DFT results

Formula, Symmetry, Case, expt., Functional, Remark, Result
TlGa2Sb3, No. 119, -, -, r²SCAN, -, calculated VBM–CBM gap 0.00 eV
NbOCl3, No. 113, "+3.6% uniaxial strain along [100], other dimensions held", -, rev-vdW-DF2, doubtful: the differences between the cells may be largely numerical noise or rounding, electron effective mass m* 6.03 m_e
LiCrRu2, No. 225, +0.5% biaxial strain in the (001) plane, -, GGA-PBE, -, calculated density 8.731 g/cm^3; mean nearest-neighbour distance 2.526 Å; minimum first-shell distance around Cr 2.526 Å; maximum distance from Cr to its first-shell neighbors 2.526 Å; (001) out-of-plane strain -0.536 %
ZrMoN2, No. 187, -2% biaxial strain in the (10-10) plane, -, GGA-PBEsol, -, density of states within about 0.2 eV of the Fermi energy 0.561 states/eV per atom; strain energy 14.63 meV per atom; mean in-plane normal stress in the tension-positive convention -10.96 GPa
ordered InSe0.75S0.25, No. 156, P3m1 order with 0% unlike pairs, -, PBE+D3(BJ), -, calculated density 5.328 g/cm^3; mean nearest-neighbour distance 2.627 Å; a 3.993 Å; lattice parameter c 32.87 Å
RuCoNi2Si8, No. 10, at 5 GPa, -, GGA-PBE, -, calculated VBM–CBM gap 0.00 eV
Ba2Ti2N3F3, No. 8, -, -, LDA, doubtful, density of states within about 0.2 eV of the Fermi energy 0.241 states/eV per atom
hcp Sc, -, -, "band gap 0 eV (a metal, no gap)", r²SCAN, -, calculated VBM–CBM gap 0.00 eV
TmZrSb, No. 139, "+3.6% uniaxial strain along [110], other dimensions held", -, GGA-PBEsol, -, density of states within about 0.2 eV of the Fermi energy 3.745 states/eV per atom; spin polarization P close to the Fermi level -74.59 %; maximum site-projected spin moment 1.281 Bohr magnetons; strain energy 11.22 meV per atom; applied uniaxial stress (σ > 0 for tension) 4.177 GPa
MoSe2, -, "nanosheet, -1% biaxial strain in its plane", -, GFN1-xTB (tight binding), -, frequency of the lowest Γ-point optical mode (negative values denote imaginary frequencies) 142.1 cm-1
BaCr2Bi2O, No. 123, -, -, GGA-PBEsol, -, magnetic moment 0.92 μ_B/atom
AuBr, -, "nanosheet, +1% biaxial strain in its plane", -, r²SCAN, -, strain energy 0.430 meV per atom; mean normal membrane stress (tension positive) 0.184 N/m
BiF3, No. 221, -, -, PW91, -, calculated smallest direct gap 3.098 eV
chalcopyrite LiInSe2, I-42d, -, -, GGA-PBEsol, -, volume 25.9 Å^3/atom
W4S3Se5, P3m1, "+2% biaxial strain in the (0001) plane, other dimensions held", -, LDA, -, electron effective mass m* 0.40 m_e
Sr2SiCO6, No. 155, -, -, SevenNet-l3i5+D3(BJ) (machine-learned potential), -, ΔEf -2.52 eV atom⁻¹